Computed values

pristine copper (111) substrate, surface Cu atom (bonded to 9 Cu, and to Cl and Mo of the adsorbate; 0.2 Å above the adsorbate-free surface's top heavy atom; one of 2 alike) beside the adsorbed product of the step MoO2Cl2 → MoOCl2* + O*, coverage 1.14 per nm² by r2SCAN ΔSCF on r2SCAN+rVV10 geometries (remark: its lab check passed, but had no case like this; not fully relaxed in its magnetic state; the product may have lower forms) -> Cu 2p3/2 BE (vs. E$_F$, one-point calibration to experiment) 932.60 eV, ΔBE(Cu 2p3/2) vs. the substrate peak -0.20 eV, initial-state contribution to the Cu 2p3/2 core-level shift relative to the substrate peak -0.32 eV, final-state contribution to the Cu 2p3/2 core-level shift relative to the substrate peak 0.12 eV
pristine Cu$_2$O (111) facet, surface Cu atom (bonded to O, and to S of the adsorbate; 0.6 Å below the adsorbate-free surface's top heavy atom) beside intact adsorbed EtSH, coverage 0.81 per nm² by r2SCAN ΔSCF on r2SCAN+rVV10 geometries (remark: its lab check passed, but had no case like this; another termination may be more stable; the surface is metastable, as it has a lower form; its calibration, in a metal, may not carry over; less sure for a transition metal in a compound) -> Cu 2p3/2 binding energy (referenced to the vacuum level of the adsorbate-free surface, calibrated to one measured line) 938.21 eV